First-principles data

B2 rhodium aluminide in Pm-3m (at 1.5 GPa) was studied in DFT (PBEsol), where its a equals 2.965 angstrom, its mass per unit volume equals 8.272 g/cm³, its mean nearest-neighbour distance equals 2.568 angstrom, its minimum first-shell distance around Rh equals 2.568 angstrom, its maximum first-shell bond length around rhodium equals 2.568 angstrom and its relative volume change equals -0.682 %. In experiments on RhAl (B2, Pm-3m) at ambient pressure, a = 2.981 Å. In experiments on RhAl (Pm-3m) at ambient pressure, the density is 8.1 g/cm³ (X-ray).